Simulation summary

compound & space group & system & functional & remark & result & expt. \\
\hline
monoclinic Ag3La2GaO6 & C2/m & - & DFT-PBEsol & - & electron effective mass m* 0.64 m₀ & - \\
K2RbAg3O6 & P2/m & - & DFT-PBEsol & - & polycrystalline longitudinal sound velocity 3.971 km s⁻¹; polycrystalline transverse sound velocity 2.084 km s⁻¹; elastic-constant Debye temperature TD 274.8 K & - \\
hexagonal UB2 (uranium diboride) & P6/mmm & neutral oxygen interstitial (O_i), 36-atom cell, U-rich growth conditions & DFT-r2SCAN & - & formation energy E_f -0.50 eV & - \\
TiRu2Ge & - & slab model of the (110) surface, thickness of about 8 Å, with substitution of the outermost Ge by Sn & WC & - & calculated E_gap 0.00 eV & - \\
cubic Cu6SnO8 & Fm-3m & neutral oxygen self-interstitial (O_i), simulation box of 30 atoms & DFT-PBEsol & - & electronic DOS in a window of about ±0.4 eV centered on the Fermi energy 0.541 states/eV per atom & - \\
trigonal Ba3YNb2O9 & P-3m1 & neutral niobium self-interstitial (Nb_i), simulation box of 30 atoms & DFT-r2SCAN & - & electronic DOS in a window of about ±0.4 eV centered on the Fermi energy 0.199 states/eV per atom & - \\
tetragonal MgSeO4 (magnesium selenate) & I-4 & niobium dopant on a selenium site (NbSe), substitution level 1/8 & r2SCAN+rVV10 & doubtful: it includes the strain energy of another functional's geometry & energy of substitution -4.12 eV & - \\
hexagonal FeB4 (iron tetraboride) & P6_3/mmc & (10-10) surface plane, 4.9-Å-thick slab & DFT-r2SCAN & - & surface energy σ 1.88 J/m^2 & - \\
hexagonal Ni2Cu7 & P-62m & neutral copper-on-nickel antisite defect (CuNi), simulation box of 27 atoms & PBEsol+DMFT & - & largest paramagnetic-state d-shell local moment at long times 0.215 Bohr magnetons; largest instantaneous d-electron local moment 0.978 Bohr magnetons & - \\
CuAu-ordered copper aluminum selenide & P-4m2 & nickel dopant on a copper site (NiCu), substitution level 1/8 & vdW-DF2 & - & calculated largest gap near EF 1.022 eV; calculated energy of the lowest unoccupied state relative to the highest occupied state 0.000 eV & undoped CuAlSe2 (I-42d): band gap 2.7 eV \\
rhombohedral Pb6SnS7 & R-3 & selenium dopant on a sulfur site (SeS) (next to 5 Pb and 1 Sn), 7.14% Se substitution & DFT-HSE06 & - & doped-site bond distance d_avg, averaged over the 6 nearest neighbours 3.040 angstrom & - \\
orthorhombic FeCo4Pd2Pt3 & Pmm2 & - & PET-OMat-S (machine-learned potential) & - & GH 88.36 GPa; VRH Young's modulus 221.9 GPa; frequency of the highest optical mode at Γ in the computed cell 222.8 cm-1; mixing energy relative to FeCo4Pt5 and FeCo4Pd5 in the Pmmm structure -5.005 meV/atom; Voigt-Reuss-Hill Poisson ratio ν_VRH 0.256; polycrystalline longitudinal sound velocity 4.484 km s⁻¹ & - \\
orthorhombic Hf6In5Sb & Cmmm & - & PET-OMat-S (machine-learned potential) & - & heat of formation -0.17 eV per atom & - \\
LaCrF6 & Fm-3m & - & DFT-r2SCAN & doubtful & electron effective mass m* 1.98 m₀ & - \\
tetragonal NpSi3 & P4/mmm & neutral silicon monovacancy (VSi) (site 2 of 2), 32-atom cell, Np-rich growth conditions & DFT (LDA) & - & formation energy E_f 1.72 eV & - \\
cubic Sc6Ga2N & Fm-3m & (111) surface plane, 5.0-Å-thick slab & DFT-PBEsol & - & electron work function 3.91 eV & - \\